Simulation summary

- monoclinic hafnium oxide (P21/c), pair made of N substituting for O and Nb substituting for Hf, global-minimum configuration found for each charge state: r²SCAN (remark: the pair may not be bound; the supercell may bias an open shell's anisotropy; not checked against measurements) P_min (q = -2, E_F at VBM), lowest principal value of the elastic dipole tensor P_ij (P > 0 for expansion) 2.5 eV, elastic dipole tensor, middle principal component, q = -2, E_F at VBM, positive if the defect expands the lattice 4.0 eV, maximum eigenvalue of the elastic dipole tensor P_ij for q = -2 and E_F = E_VBM (positive = expansive) 13.2 eV
- wurtzite gallium nitride, pair made of Mn substituting for Ga and Li in an interstitial position, global-minimum configuration found for each charge state: HSE (remark: not checked against measurements) lowest eigenvalue of the elastic dipole tensor in charge state 0 (positive for lattice expansion) 9.3 eV, middle principal value of the elastic dipole tensor P_ij at q = 0 (positive = expands the crystal) 10.0 eV, largest eigenvalue of the defect force-dipole tensor at charge 0 (positive when the defect expands the lattice) 11.4 eV